DFT results

PBEsol run on ThSb (Fm-3m) finished: density of states within about 0.2 eV of the Fermi level = 0.732 states/eV per atom, mean Fermi velocity = 6.032 10⁵ m/s
PBEsol run on Hf2NbN3 (Immm), (001) surface, 4.7 Å film finished: density of states within about 0.2 eV of the Fermi level = 0.696 states/eV per atom
PBEsol run on L10 NiCu (P4/mmm), (110)-oriented surface, film thickness 14.0 Å (remark: doubtful) finished: density of states within about 0.2 eV of the Fermi level = 1.309 states/eV per atom
PBE run on CoAgAl (P3m1) finished: density of states within about 0.2 eV of the Fermi level = 0.747 states/eV per atom, mean Fermi velocity = 3.134 10⁵ m/s, spin polarisation near the Fermi level = -47.46 %, shear modulus (Hill average) = 37.99 GPa, Young's modulus (Hill average) = 102.6 GPa, elastic constant C11 = 180.2 GPa
LDA run on NiAs-type nickel bismuthide (P6₃/mmc), (101̄0)-oriented surface, film thickness 7.2 Å finished: density of states within about 0.2 eV of the Fermi level = 0.929 states/eV per atom
LDA run on Ni (Fm-3m), (111) surface, 5.9 Å film finished: density of states within about 0.2 eV of the Fermi level = 1.908 states/eV per atom, spin polarisation near the Fermi level = -81.69 %, largest spin moment on one atom = 0.660 μB
PBEsol run on ordered Zr₀.₅Ti₀.₅N (P4/mmm), (110)-oriented surface, film thickness 4.4 Å finished: density of states within about 0.2 eV of the Fermi level = 0.547 states/eV per atom
PBE run on iridium, (001)-oriented surface, film thickness 3.8 Å finished: density of states within about 0.2 eV of the Fermi level = 1.810 states/eV per atom
r2SCAN+rVV10 run on Sc5Cl8 (C2/m), sheet, 1 layer (remark: doubtful) finished: density of states within about 0.2 eV of the Fermi level = 0.401 states/eV per atom
revPBE run on Ti₂NbN₃ (I4/mmm), (001)-oriented surface, film thickness 6.5 Å finished: density of states within about 0.2 eV of the Fermi level = 0.347 states/eV per atom
PBEsol run on PdAg₃ (P6̄m2) finished: density of states within about 0.2 eV of the Fermi level = 0.360 states/eV per atom, mean Fermi velocity = 8.739 10⁵ m/s
r2SCAN run on bcc tantalum, (110)-oriented surface, film thickness 9.4 Å finished: density of states within about 0.2 eV of the Fermi level = 1.237 states/eV per atom